{"formula": "CdZn2Ga", "sg": "#123", "xc": "PET-MAD-S 1.6 (machine-learned potential)", "formation energy from the elements [eV per atom]": 0.1}
{"formula": "Fr4BiAsN4", "sg": "#42", "xc": "r2SCAN", "formation energy from the elements [eV per atom]": 0.0}
{"formula": "SrYAu2Ga2", "sg": "#164", "xc": "WC", "remark": "doubtful: it includes the strain energy of another functional's geometry", "formation energy from the elements [eV per atom]": -0.8}
{"formula": "TaNiRhZn", "sg": "I-4m2", "xc": "HSE06", "formation energy from the elements [eV per atom]": -0.5}
{"formula": "Zr2NbC2", "sg": "#15", "xc": "HSE06", "remark": "doubtful: it includes the strain energy of another functional's geometry", "formation energy from the elements [eV per atom]": -0.8}
{"formula": "TiNi3Al2", "sg": "#123", "xc": "PBEsol", "formation energy from the elements [eV per atom]": -0.6}
{"formula": "MgAgInAl", "sg": "Cm", "xc": "MACE-MPA-0 (machine-learned potential)", "formation energy from the elements [eV per atom]": 0.0}
{"formula": "Nb2In", "sg": "#139", "xc": "RPA@r2SCAN", "formation energy from the elements [eV per atom]": 0.0}